According to GGA-PBEsol, CaMgYZn in P4mm, tetragonal has an elastic constant C33 of 44.61 GPa, an elastic constant C44 of 36.49 GPa, a Drude plasma energy (mean over directions) of 3.357 eV, a Drude plasma energy (in the basal plane) of 3.411 eV, a Drude plasma energy (along c) of 3.248 eV and a resistivity times mean free path, ρλ (mean over directions) of 17.13 10⁻¹⁶ Ω m².

At the GGA-PBEsol level, HfNb3C2P2 in P3m1, trigonal shows an elastic constant C33 of 410.1 GPa, an elastic constant C44 of 206.3 GPa, a Poisson's ratio (Hill average) of 0.231, a longitudinal speed of sound in a polycrystal of 7.227 km/s, a transverse speed of sound in a polycrystal of 4.272 km/s and an elastic Debye temperature of 589.9 K.

According to GGA-PBEsol, In2GaAlSb4 in P3m1, trigonal has an elastic constant C33 of 98.32 GPa, an elastic constant C44 of 19.51 GPa, a Poisson's ratio (Hill average) of 0.283, a Vickers hardness (empirical estimate) of 3.592 GPa, a longitudinal speed of sound in a polycrystal of 3.841 km/s and a transverse speed of sound in a polycrystal of 2.113 km/s.

At the GGA-PBEsol level, scandium(III) sulfide in R-3c, rhombohedral shows an elastic constant C33 of 131.2 GPa, an elastic constant C44 of 43.12 GPa, a Poisson's ratio (Hill average) of 0.328, a longitudinal speed of sound in a polycrystal of 6.651 km/s, a transverse speed of sound in a polycrystal of 3.366 km/s and an elastic Debye temperature of 409.8 K.

At the HSE level, Ti2WB6 in R-3m, rhombohedral shows an elastic constant C33 of 509.3 GPa, an elastic constant C44 of 260.9 GPa, a Poisson's ratio (Hill average) of 0.168, a longitudinal speed of sound in a polycrystal of 9.280 km/s, a transverse speed of sound in a polycrystal of 5.861 km/s and an elastic Debye temperature of 943.9 K.

At the GGA-PBEsol level, KLiZnTe2 in I-4m2, tetragonal shows an elastic constant C33 of 40.75 GPa, an elastic constant C44 of 7.01 GPa, a Poisson's ratio (Hill average) of 0.296, a longitudinal speed of sound in a polycrystal of 2.998 km/s, a transverse speed of sound in a polycrystal of 1.613 km/s and an elastic Debye temperature of 177.8 K.

According to GGA-PBEsol, ZrVCSi in P-3m1, trigonal has an elastic constant C33 of 313.8 GPa, an elastic constant C44 of 158.4 GPa, a Poisson's ratio (Hill average) of 0.236, a longitudinal speed of sound in a polycrystal of 7.740 km/s, a transverse speed of sound in a polycrystal of 4.551 km/s and an elastic Debye temperature of 632.4 K.

At the GGA-PBEsol level, Zn2AsBr in P-4m2, tetragonal shows an elastic constant C33 of 53.52 GPa, an elastic constant C44 of 21.41 GPa, a Poisson's ratio (Hill average) of 0.306, a longitudinal speed of sound in a polycrystal of 3.858 km/s, a transverse speed of sound in a polycrystal of 2.038 km/s and an elastic Debye temperature of 234.2 K.